Compound	Theory	Vertical offset of Ir above the highest atoms of the clean substrate [Å]	Ir offset from the lattice site [Å]	r(Ir–nearest Si) [Å]	r(Ir–nearest Mo) [Å]	Bader effective charge of Ir [e]	Maximum host-atom displacement [Å]
Ir in place of one Si atom 4.5 Å below the Mo/Si-terminated tetragonal MoSi2(110) surface	rev-vdW-DF2	-4.52	0.20	2.49	2.56	-1.07	0.12